Compound, Symmetry, Case, Functional, Remark, Result, expt.
SrHgO2, "R-3m, #166", -, DFT-r2SCAN, -, magnetic moment per atom 0.00 μB/atom, -
PtS2, P63mc, -, r2SCAN+rVV10, -, ρ 7.43 g/cm³; energy relative to competing phases -95 meV per atom; cohesive energy E_c 4.53 eV/atom, "PtS2 (P-3m1): cohesive energy 4.25 eV per atom (heats of formation); PtS2 (hexagonal, P-3m1): density 7.85 g/cm³ (298 K)"
BaS3, "P2_12_12, #18", -, r2SCAN+rVV10, -, E_form -1.26 eV/atom, -
Sc2Zr5Cd9, "P4/mmm, #123", -, DFT-r2SCAN, -, ρ 7.52 g/cm³; energy relative to competing phases 49 meV per atom; cohesive energy E_c 3.03 eV/atom; total DOS at the Fermi energy 0.59 per eV per atom, -
LaLuMg2, "Fm-3m, #225", -, DFT-r2SCAN, -, ρ 5.27 g/cm³; energy relative to competing phases 30 meV per atom; cohesive energy E_c 3.00 eV/atom; total DOS at the Fermi energy 1.04 per eV per atom, -
defect chalcopyrite ZnIn2Se4, -, -, perturbation theory for the dielectric response (r2SCAN), -, ε_∞ (polaron model input) 6.88, -
SnSb2Te4, "R-3m, #166", -, r2SCAN+rVV10, -, calculated Kane energy at the minimum direct band gap 0.56 eV, -
NaTlI, "Cmcm, #63", -, r2SCAN+rVV10, -, magnetic moment per atom 0.00 μB/atom, -
Hf4In5Al, "P4/m, #83", -, DFT-r2SCAN, -, α_sol (flat surface) 45 %; quasi-static Q_LSPR (−ε_1/ε_2) at 800 nm 0.00; reflectance at 800 nm 52 %; visible light transmittance of a film 10 nm thick 21 %, -
ThCl4, I41/a, -, r2SCAN+rVV10, -, magnetic moment per atom 0.00 μB/atom, -
quartz-type BPO4, "P3_121, #152", -, DFT-HSE06, -, calculated bandgap 9.35 eV, -
rock-salt LuBi, Fm-3m, -, isotropic Eliashberg theory in PBEsol, -, isotropic Eliashberg T_c 0.0 K, -
NaAl(SO4)2, "C2/m, #12", -, DFT-r2SCAN, -, ρ 2.88 g/cm³; energy relative to competing phases -5 meV per atom; cohesive energy E_c 4.79 eV/atom, density 2.85 g/cm³ (monoclinic)
Tl-1212 (TlBa2CaCu2O7), -, -, r2SCAN+rVV10, -, E_form -1.89 eV/atom, -
Mg5Pd, "P4/mmm, #123", -, DFT-r2SCAN, -, ρ 3.12 g/cm³; energy relative to competing phases 52 meV per atom; cohesive energy E_c 2.34 eV/atom; total DOS at the Fermi energy 0.38 per eV per atom, -
RbSbF6, R-3, -, G0W0 with spin-orbit coupling, -, calculated bandgap 10.53 eV, -
brannerite-type MgV2O6, C2/m, -, "r2SCAN, of the electrons alone, at long wavelengths", -, optical anisotropy Δn 0.419; refr. index 2.219, -
WOBr3, "P4_2nm, #102", -, DFT-r2SCAN, -, E_form -1.09 eV/atom, WOBr3 (phase not stated): formation enthalpy -1.09 eV/atom (single crystal)
BaSb2, "P2_1/m, #11", -, r2SCAN+rVV10, -, magnetic moment per atom 0.00 μB/atom, -
stibnite (Sb2S3), -, -, r2SCAN+rVV10, without LO-TO splitting, maximum zone-center phonon frequency (no LO-TO splitting) 332 cm^-1, -
TlClO3, "R3m, #160", start: r²SCAN, GW (G0W0 from r2SCAN), -, calculated bandgap 7.01 eV, -
Sr2RuH6, "Fm-3m, #225", -, DD-r2SCANH with spin-orbit coupling, -, lowest direct band-to-band transition energy minus band gap in DD-r2SCANH 0.07 eV, -
GeSb2O6, "P312, #149", -, DFT-r2SCAN, -, m_e* 0.43 m0, -
Rh2InH2, "I4/mmm, #139", -, DFT-r2SCAN, -, ρ 10.28 g/cm³; cohesive energy E_c 3.63 eV/atom; total DOS at the Fermi energy 0.367 per eV per atom, -